Calculated properties

* InGaZnO4 in a low-density amorphous state at 5.24 g/cm³, Zn atom (neighbours O at 1.85, 1.85 and 2.06 Å; nearest metal Zn at 3.15 Å; 3.97 Å from the defect) at interstitial H (charge +1; as a hydroxyl; nearest metals Zn at 2.7 Å, Zn at 2.7 Å, Zn at 2.7 Å, Zn at 3.5 Å and In at 3.8 Å): LAK on r2SCAN geometries (remark: such values missed their lab check; a learned potential made the glass) electric quadrupole interaction constant C_Q(⁶⁷Zn) 49.1 MHz, EFG asymmetry parameter η 0.76
* amorphous 1:1:4 indium-gallium-zinc oxide, Zn atom (bonded to 4 O; 3.13 Å from the defect) at interstitial H (charge +1; as a hydroxyl; nearest metals Zn at 2.4 Å, Ga at 2.5 Å, Zn at 2.7 Å, Zn at 2.7 Å and Zn at 2.7 Å): LAK on r2SCAN geometries (remark: such values missed their lab check; a learned potential made the glass; includes a lasting rearrangement of the glass) electric quadrupole interaction constant C_Q(⁶⁷Zn) 33.4 MHz
* a-GaZnO (Ga:Zn = 1:1), Zn atom (bonded to 4 O; 2.59 Å from the defect) at interstitial H (charge -1; as a hydroxyl; nearest metals Ga at 2.5 Å, Ga at 2.5 Å, Zn at 2.5 Å, Zn at 2.6 Å and Zn at 2.8 Å): LAK on r2SCAN geometries (remark: such values missed their lab check; a learned potential made the glass; metals trap two of the electrons, and in HSE06 such forms are almost never as stable as charge +1) electric quadrupole interaction constant C_Q(⁶⁷Zn) 24.8 MHz
* amorphous 1:3:6 indium-gallium-zinc oxide, Zn atom (bonded to 4 O; 3.37 Å from the defect) at interstitial H (charge -1; as H on metal; nearest metals Ga at 1.6 Å, Zn at 1.9 Å, Zn at 2.6 Å, Ga at 2.7 Å and Ga at 3.1 Å): HSE06 on r2SCAN geometries (remark: such values missed their lab check; a learned potential made the glass; usually not the lowest form at this charge) electric quadrupole interaction constant C_Q(⁶⁷Zn) 36.1 MHz
* amorphous In-Ga-Zn oxide (In:Ga:Zn = 3:2:1), Zn atom (bonded to 4 O; 3.34 Å from the defect) at an O vacancy (charge 0; the missing O was bonded to 3 In and 1 Ga; nearest metals In at 1.4 Å, Ga at 2.1 Å, In at 2.3 Å, In at 2.6 Å and Zn at 3.3 Å): HSE06 on r2SCAN geometries (remark: such values missed their lab check; a learned potential made the glass; it may ionize in a larger cell) electric quadrupole interaction constant C_Q(⁶⁷Zn) 24.4 MHz
* amorphous 5:1:6 indium-gallium-zinc oxide, Zn atom (bonded to 4 O at 1.93 to 2.01 Å) (the higher in coupling of 2 such), quenched, defect-free, sample ID 1: HSE06 on r2SCAN geometries (remark: such values missed their lab check; a learned potential made the glass) electric quadrupole interaction constant C_Q(⁶⁷Zn) 27.6 MHz
* amorphous 1:1:2 indium-gallium-zinc oxide, Zn atom (bonded to 5 O; 2.64 Å from the defect) at interstitial H (charge +1; as a hydroxyl; nearest metals Zn at 2.4 Å, Zn at 2.6 Å, Zn at 2.9 Å, In at 2.9 Å and In at 3.4 Å): HSE06 on r2SCAN geometries (remark: such values missed their lab check; a learned potential made the glass) electric quadrupole interaction constant C_Q(⁶⁷Zn) 21.3 MHz
* a-InZnO (In:Zn = 1:1), Zn atom (bonded to 4 O; 2.96 Å from the defect) at interstitial H (charge -1; as H on metal; nearest metals In at 1.8 Å, Zn at 2.3 Å, Zn at 2.7 Å, Zn at 2.9 Å and Zn at 3.0 Å): LAK on r2SCAN geometries (remark: such values missed their lab check; a learned potential made the glass; usually not the lowest form at this charge; includes a lasting rearrangement of the glass) electric quadrupole interaction constant C_Q(⁶⁷Zn) 24.4 MHz
* amorphous 2:1:2 indium-gallium-zinc oxide, Zn atom (bonded to 4 O at 1.91 to 2.06 Å), quenched, defect-free, sample ID 3: LAK on r2SCAN geometries (remark: such values missed their lab check; a learned potential made the glass) electric quadrupole interaction constant C_Q(⁶⁷Zn) 20.1 MHz
* a-InZnO (In:Zn = 1:3), Zn atom (bonded to 3 O; to 4 O without the defect; 1.77 Å from the defect) at an O vacancy holding one H (charge -1; as H on metal; the missing O was bonded to 1 In and 3 Zn; nearest metals In at 1.4 Å, Zn at 1.8 Å, Zn at 2.1 Å, Zn at 2.7 Å and Zn at 3.3 Å): LAK on r2SCAN geometries (remark: such values missed their lab check; a learned potential made the glass; it may ionize in a larger cell; metals trap two of the electrons, and in HSE06 such forms are almost never as stable as charge +1; the sign means little, as η is near 1) electric quadrupole interaction constant C_Q(⁶⁷Zn) -15.0 MHz
* a-InZnO (In:Zn = 5:1), Zn atom (bonded to 4 O; 2.11 Å from the defect) at interstitial H (charge -1; as a hydroxyl; nearest metals Zn at 2.1 Å, In at 2.5 Å, In at 2.5 Å, In at 2.6 Å and In at 3.2 Å): LAK on r2SCAN geometries (remark: such values missed their lab check; a learned potential made the glass; it may ionize in a larger cell; metals trap two of the electrons, and in HSE06 such forms are almost never as stable as charge +1) electric quadrupole interaction constant C_Q(⁶⁷Zn) 35.3 MHz